Calculated properties

Calculations on the aqueous oxidation of the Si-H bond of Si-H at a corner of a ten-atom cage cut from silicon and capped with H, as on a (111) face (a cluster model of silicon) by HO2⁻ (stepwise oxidative pathway, 1 M etchant, 3 added explicit waters) with r²SCAN-D4/SMD//B3LYP-D4 (remark: this method missed its lab check) yield a ΔG of the reactant complex vs. separated reactants (25 °C) of 17.9 kJ mol⁻¹, a first transition-state free energy referenced to the reactants at infinite separation (silicon–oxygen bond formation, 25 °C) of 31.0 kJ mol⁻¹, a free energy of the adduct intermediate relative to the isolated reactants at 25 °C of 16.6 kJ mol⁻¹, a ΔG‡ of TS2 measured from the separated reactants at 25 °C (H–O formation with Si–H and O–O scission) of 39.0 kJ mol⁻¹ and a relative free energy of the product complex (PC) at 25 °C, with the sum of the isolated reactants set to zero of -410.5 kJ mol⁻¹.